## Cu2ZnCl4 [I-42m]
hybrid DFT (HSE06) results
cell length a: 5.513 Å
unit-cell edge length c: 10.59 Å
mass per unit volume: 3.448 g/cm^3
average nearest-neighbor distance: 2.309 Å
minimum interatomic distance: 2.290 Å

## cubic copper(I) tetrathiophosphate [P-43m]
DFT (r2SCAN) results
cell length a: 5.160 Å

## orthorhombic MnCo₃B₂ [Fmm2]
DFT (r2SCAN) results
cell length a: 4.190 Å
b-axis lattice constant: 7.174 Å
unit-cell edge length c: 7.082 Å
mass per unit volume: 7.904 g/cm^3
average nearest-neighbor distance: 2.125 Å
minimum interatomic distance: 2.095 Å

## orthorhombic Ag₂GeSbS₄ [Pmn2₁]
DFT (r2SCAN) results
cell length a: 9.751 Å
b-axis lattice constant: 6.201 Å
unit-cell edge length c: 5.973 Å
mass per unit volume: 4.951 g/cm^3
average nearest-neighbor distance: 2.431 Å
minimum interatomic distance: 2.354 Å

## zinc-blende indium monophosphide, Ni atom occupying an In lattice site (Ni_In), substitution level 1/16
DFT (r2SCAN) results
cell length a: 5.859 Å
average distance from the dopant site to its 4 nearest neighbors: 2.285 Å
volumetric strain based on volume per atom: -2.429 %

## NbRuCo, (11-20) film, about 8 Å thick
DFT-PBEsol results
cell length a: 5.269 Å
b-axis lattice constant: 7.274 Å
average nearest-neighbor distance: 2.450 Å
thickness t measured between outermost atomic centres: 6.250 Å

## Pb4Sn3S4Se3 [Cm]
hybrid DFT (HSE06) results
cell length a: 7.324 Å
b-axis lattice constant: 4.228 Å
unit-cell edge length c: 24.47 Å

## tetragonal Hf₂Pd₉Sn [P4/mmm], Au atom occupying a Pd lattice site (Au_Pd) (site 1 of 4), substitution level 1/18
DFT (r2SCAN) results
cell length a: 4.005 Å
unit-cell edge length c: 11.96 Å
average distance from the dopant site to its 12 nearest neighbors: 2.859 Å
volumetric strain based on volume per atom: 0.800 %

## cubic Fe₅Si₃ [Im-3m]
DFT-PBEsol results
cell length a: 5.482 Å

## cubic Zr₄Ru₇Ge₆ [Im-3m], Sb atom occupying a Ge lattice site (Sb_Ge), substitution level 1/12
DFT (r2SCAN) results
cell length a: 8.174 Å
average distance from the dopant site to its 5 nearest neighbors: 2.658 Å
volumetric strain based on volume per atom: 1.355 %

## zinc-blende cadmium monosulfide, Zr atom occupying a Cd lattice site (Zr_Cd), substitution level 1/16
DFT (r2SCAN) results
cell length a: 5.899 Å
average distance from the dopant site to its 4 nearest neighbors: 2.514 Å
volumetric strain based on volume per atom: 1.115 %

## tetragonal MgGa₂GeN₄ [I-42m], S atom occupying a N lattice site (S_N), x_S = 12.5%
DFT (r2SCAN) results
cell length a: 4.700 Å
unit-cell edge length c: 9.078 Å
volumetric strain based on volume per atom: 8.714 %

## monoclinic Cu₂CdSiSe₂Te₂ [C2], Sb atom occupying a Si lattice site (Sb_Si), substitution level 1/5
DFT (r2SCAN) results
cell length a: 8.468 Å
b-axis lattice constant: 11.49 Å
unit-cell edge length c: 5.980 Å
average distance from the dopant site to its 4 nearest neighbors: 2.759 Å
volumetric strain based on volume per atom: 2.287 %

## monoclinic Ca₆Ag₅PdAl₉ [Cm], dopants on nearby sites
DFT (r2SCAN) results
cell length a: 13.43 Å
b-axis lattice constant: 12.96 Å
unit-cell edge length c: 10.80 Å
minimum Pd–Pd separation: 3.066 Å

## orthorhombic ordered Sn₀.₃₇₅Ge₀.₂₅Si₀.₃₇₅ [Pmm2]
DFT (r2SCAN) results
cell length a: 4.155 Å
b-axis lattice constant: 4.207 Å
unit-cell edge length c: 11.89 Å

## tetragonal Hf₂Ir [I4/mcm], Ag atom occupying an Ir lattice site (Ag_Ir), x_Ag = 12.5%
DFT (r2SCAN) results
cell length a: 6.467 Å
unit-cell edge length c: 5.684 Å
average distance from the dopant site to its 10 nearest neighbors: 2.840 Å
volumetric strain based on volume per atom: 0.355 %